DFT results

RPBE run on regular Ga-O bonding site near the all-amorphous interface of Al2O3 on In3GaZn2O8, 0.4 Å into the amorphous Al2O3 from interface 1, total charge 0, reaction: Ga-O + HF → Ga-F + H-O (remark: one path at one site in one model; not checked against measurements) finished: E_IS relative to neutral site + HF(g) = 0.77 eV